First-principles data

Crystal & Symmetry & System & Method & Remark & Result & experimental value \\
\hline
Sn$_4$Pd$_4$Co$_3$ZrSc$_3$ & R3m & - & DFT-PBEsol & - & ΔE$_f$ -0.64 eV/atom & - \\
Ga$_6$ScLa$_2$ & P-6m2 & - & DFT (r2SCAN) & - & ΔE$_f$ -0.74 eV/atom & - \\
vanadyl phosphate (VPO$_5$) & P2$_1$/m & start: r²SCAN & GW (G0W0@r2SCAN) & - & calculated electronic band gap 3.00 eV & - \\
CsCl-type GaCo & - & (110)-oriented surface & DFT (r2SCAN) & - & E$_{vac}$ − E$_F$ 4.85 eV & - \\
GeMoO$_5$ & P-1 & - & r2SCAN+rVV10 & - & ΔE$_f$ -1.98 eV/atom & - \\
Ga$_4$AgP$_3$Se$_2$ & Cmc2$_1$ & - & r2SCAN+rVV10 & - & magnetic moment 0.00 μB/atom & - \\
Bi$_2$Ge$_2$S$_5$ & Pnma & - & r2SCAN+rVV10 & - & volume 22.8 A^3/atom & - \\
SnAg$_6$ & Cmmm & non-spin-polarized & DFT (r2SCAN) & - & ΔE$_f$ 0.03 eV/atom & - \\
nickel ferrite (NiFe$_2$O$_4$) & Pma2 & - & r2SCAN+U & - & magnetic moment 0.00 μB/atom & NiFe2O4 (inverse spinel, Fd-3m): saturation moment per atom 0.329 μB (0 K) \\
Ni$_9$Ge & P4/m & - & DFT (r2SCAN) & - & ΔE$_f$ -0.06 eV/atom & - \\
Au$_6$AgBa$_2$ & Pm & - & DFT (r2SCAN) & - & density ρ 11.46 g/cm^3; formation energy ΔE$_{cp}$ relative to the most competing phases 25 meV per atom; cohesive energy per atom 3.61 eV/atom; total density of states (TDOS) at E$_F$ 0.31 per eV per atom & - \\
Ga$_2$Fe$_4$O$_9$ & P-3c1 & - & DFT (r2SCAN) & - & ΔE$_f$ -1.79 eV/atom & - \\
MnTcO4 & Cmmm & - & DFT (r2SCAN) & the magnetic order is undecided & magnetic moment 0.09 μB/atom & - \\
Li$_2$BON & Pmmn & - & DFT (r2SCAN) & - & volume 8.7 A^3/atom & - \\
Cs$_2$GeSi & Ibca & - & DFT (r2SCAN) & - & volume 38.4 A^3/atom & - \\
Bi2SiS5 & P21/c & - & r2SCAN+rVV10 & - & volume 24.4 A^3/atom & - \\